Simulation summary

crystal  space group  method  ρ_calc [g cm⁻³]  cohesive energy (E_coh) [eV per atom]  D(E_F) [per eV per atom]
WMn4N5  I-4  r²SCAN  6.50  5.06  0.34